First-principles data

| formula | case | method | theoretical highest occupied to lowest unoccupied eigenvalue gap [eV] |
|---|---|---|---|
| WZ GaAs | Fe on the Ga site (Fe_Ga), 25% Fe doping | WC | 0.000 |